Simulation summary

According to hybrid DFT (HSE06), the S$_\text{O}$-H$_\text{i}$ complex in monoclinic HfO$_2$ (charge 0, spin 1/2, on the O site with 3 Hf at a mean 2.08 Å, about C1 symmetry, nucleus: O with 3 Hf at 2.08 to 2.12 Å, 4.16 Å from the atom with the most spin) (remark: this charge is never the stable one) has an isotropic ¹⁷O hyperfine coupling a of -14.8 MHz, an axial ¹⁷O hyperfine coupling b (A∥ = a + 2b) of -4.40 MHz, a quadrupole coupling eQVzz/h of ¹⁷O of -1.32 MHz, a field-gradient asymmetry η of 0.74, a net spin on the atom (in its Voronoi cell) of 0.029 electrons and a net s spin on the atom (in its PAW sphere) of 0.002 electrons. At the ωB97M-V/C-PCM//B3LYP-D4 level, the aqueous cleavage of the Ge-Si bond of Ge(SiH3)(OH)2-SiH3 (a cluster model of SiGe) by HF (6 further explicit waters, etchant at 1 mol/L, associative path) (remark: this method missed its lab check) shows a Gibbs energy of the reactant complex relative to the separated reactants (25 °C) of 13.3 kJ/mol, a Gibbs energy of the first transition state relative to the separated reactants (Ge-F forms, 25 °C) of 54.5 kJ/mol, a Gibbs energy of the first intermediate relative to the separated reactants (adduct, 25 °C) of 45.7 kJ/mol, a Gibbs energy of the second transition state relative to the separated reactants (Ge-Si breaks, 25 °C) of 147.7 kJ/mol, a Gibbs energy of the second intermediate relative to the separated reactants (with the bond broken and a new group on the center, 25 °C) of 145.1 kJ/mol and a Gibbs energy of the third transition state relative to the separated reactants (2 H transfers, 25 °C) of 148.9 kJ/mol. At the PBEsol on r2SCAN geometries level, Zn impurity in RhAl [Pm-3m, #221] (Δμ$_i$ ≤ 0 and vacancy E$_f$ ≥ 0 as the only bounds on the rich limits, no limits from other compounds) (remark: the same calculation in r2SCAN missed its lab check) shows an equilibrium activation energy of diffusion by Al vacancies, from its most stable site (Rh-rich) of 2.23 eV and an equilibrium activation energy of diffusion by Al vacancies, from its most stable site (Al-rich) of 4.17 eV. At the HSE06 on r2SCAN geometries level, an O atom (bonded to 2 Ga and 1 Zn; 2.70 Å from the defect) at an O vacancy holding one H (charge -1; as H on metal; the missing O was bonded to 2 Ga and 1 Zn; nearest metals Ga at 1.5 Å, Ga at 1.7 Å, Zn at 2.1 Å, Zn at 3.2 Å and Zn at 3.4 Å) in a-InGaZnO (In:Ga:Zn = 1:1:2) (remark: such values missed their lab check; a learned potential made the glass; metals trap two of the electrons, and in HSE06 such forms are almost never as stable as charge +1) shows a quadrupole coupling C_Q of ¹⁷O of 5.36 MHz. At the transition-state theory with Eckart tunneling on PBE0-D3(BJ)//ωB97X-D3(BJ) level, the gas-phase reaction SiBr$_4$ + CH$_3$CH(CH$_3$)OH → SiBr$_3$OCH(CH$_3$)$_2$ + HBr (remark: the same calculation in ωB97M-V missed its lab check on rates; part of the path wasn't followed, so the barrier may be higher) shows a log10 of the rate constant in cm³ molecule⁻¹ s⁻¹ (100 °C, high-pressure limit) of -21.7, a log10 of the rate constant in cm³ molecule⁻¹ s⁻¹ (200 °C, high-pressure limit) of -20.4, a log10 of the rate constant in cm³ molecule⁻¹ s⁻¹ (300 °C, high-pressure limit) of -19.5 and a log10 of the rate constant in cm³ molecule⁻¹ s⁻¹ (400 °C, high-pressure limit) of -18.9. According to RPBE//r2SCAN+rVV10, the ligand transfer F* + Al(C2H5)3 → C2H5* + AlF(C2H5)2, which hands C2H5 to a top Al atom (originally bonded to 3 O and 3 F) on fluorinated α-Al2O3(0001), with 15.3 F per nm² (1.37 nm² cell) (remark: r2SCAN+rVV10 missed its lab check on barriers; a surface atom is also pulled from its site) has an activation barrier (from the adsorbed state) of 1.85 eV, a transition-state energy (relative to the separated reactants) of 2.23 eV and a reverse barrier (from the adsorbed products) of 1.50 eV. At the r2SCAN+rVV10 level, a single Pt adatom on Ni(111) under 1.5% of biaxial tension (remark: not checked against measurements; the adatom is metastable, as it's lower once it enters or rearranges the surface) shows a hopping diffusion barrier in the easiest direction of 0.121 eV. According to r2SCAN+rVV10, WF$_6$ on GaN(0001) with H bonded to the outermost Ga layer, one free Ga site per four (0.95 intact molecules per nm²) (remark: the slab has an unscreened polarization field; a bond of the surface opens) has a deformation energy of the surface of 0.89 eV, a deformation energy of the adsorbate of 1.58 eV, an interaction energy of the deformed adsorbate and surface of -3.43 eV and a nonlocal dispersion term of the adsorption energy of -0.40 eV. At the DD-r2SCAN level, an Ir$_\text{Si}$ center in c-Si (spin magnetic moments of 1 and 0 μB in charge states 0 and -1, respectively) (remark: such values missed their lab check) shows a relaxation energy (charge 0, from the geometry of charge -1) of 0.14 eV, a Huang Rhys factor (charge 0, from the geometry of charge -1) of 8.5, an effective phonon energy (charge 0, along the 0/-1 configuration coordinate) of 17 meV, a relaxation energy (charge -1, from the geometry of charge 0) of 0.15 eV, a Huang Rhys factor (charge -1, from the geometry of charge 0) of 8.8 and an effective phonon energy (charge -1, along the 0/-1 configuration coordinate) of 18 meV. According to DFT (r2SCAN), an O atom (bonded to 4 In; to 3 In without the defect; 3.44 Å from the defect) at interstitial H (charge -1; as a hydroxyl; nearest metals Zn at 2.5 Å, In at 2.6 Å, In at 2.8 Å, Zn at 2.8 Å and In at 3.5 Å) in amorphous InZnO_x (In/Zn = 1/1) (remark: such values missed their lab check; a learned potential made the glass; it may ionize in a larger cell; metals trap two of the electrons, and in HSE06 such forms are almost never as stable as charge +1; includes a lasting rearrangement of the glass) has a quadrupole coupling C_Q of ¹⁷O of 2.92 MHz and a field-gradient asymmetry η of 0.49. According to r2SCAN+rVV10, the band of the umbrella of CH3 bonded to Si (one mode per cell) at the reacting site after the step SiH3CH3(g) → SiH2CH3* + H* (at two bonded surface atoms (bare Ge and bare Ge)) on otherwise hydrogen-covered germanium (110) face (1.4 nm² surface cell) (remark: not checked against measurements; the product may have lower forms) has an infrared intensity (per cell, field normal to the surface) of 3.5 km/mol. According to hybrid DFT (HSE06), the Ga$_\text{Zr}$-Si$_\text{Zr}$ complex in m-ZrO$_2$ (charge 0, spin 1/2, about C1 symmetry, nucleus: Ga with 6 O at 1.92 to 2.10 Å, part of the defect, 4.93 Å from the atom with the most spin) (remark: a lower, rearranged state exists; the isotropic part lacks core polarization) has an isotropic ⁶⁹Ga hyperfine coupling a of 0.23 MHz and an axial ⁶⁹Ga hyperfine coupling b (A∥ = a + 2b) of 0.25 MHz. At the r2SCAN+rVV10 level, the etch reaction NiF2(s) + 2 PMe3(g) → NiF2(PMe3)2(g) of bulk solid NiF$_2$ [P42/mnm] shows an overall reaction energy per atom removed of 0.35 eV. According to r2SCAN+rVV10//rev-vdW-DF2, the reaction RuCl2(CO)3* + Si* → RuCl(CO)3* + SiCl* on Ru(0001) precovered with 12.6 Si per nm² (1.59 nm² cell) (remark: the same calculation in rev-vdW-DF2 missed its lab check on clean surfaces' barriers; the surface itself rearranges; an adsorbed state may be short-lived; it may split as it lands; the layer has a lower arrangement that the search missed; the barrier may be far too high, as the path may not begin at the reactant's lowest pose; the search may have missed a lower arrangement of the layer) has an activation barrier from the separately adsorbed reactants of 1.21 eV. According to ωB97X-D3(BJ), the bimolecular gas-phase exchange ScBr$_3$ + In(CH$_3$)$_3$ → Sc(CH$_3$)Br$_2$ + In(CH$_3$)$_2$Br has a Sc-C distance (new bond in the first product) of 2.13 Å, a Sc-C Mayer bond order (new bond in the first product) of 1.09, a Hirshfeld charge on the Sc in the first product of 0.67 e, a In-Br distance (new bond in the second product) of 2.49 Å, a In-Br Mayer bond order (new bond in the second product) of 0.93 and a Hirshfeld charge on the In in the second product of 0.59 e. According to hybrid DFT (HSE06), the B$_\text{Si}$-Y$_\text{Hf}$ complex in hafnon (HfSiO$_4$) (charge -1, spin 1/2, about Cs symmetry, nucleus: O with 1 B at 1.48 Å, 1 Hf at 2.20 Å and 1 Y at 2.44 Å, with the most spin) has an isotropic ¹⁷O hyperfine coupling a of -38.2 MHz, an axial ¹⁷O hyperfine coupling b (A∥ = a + 2b) of -77.8 MHz, a net spin on the atom (in its Voronoi cell) of 0.478 electrons, a net s spin on the atom (in its PAW sphere) of 0.008 electrons and a net p spin on the atom (in its PAW sphere) of 0.404 electrons.